Calculated properties

## tetragonal ScNi₉Ge₂ in #123, Si_{Ge}, on 1 of 8 sublattice sites
r²SCAN results
a: 3.595 Å
c lattice constant: 10.59 Å
⟨d_NN⟩ (dopant site, 12-fold coordination): 2.467 Å
change in average atomic volume: -0.457 %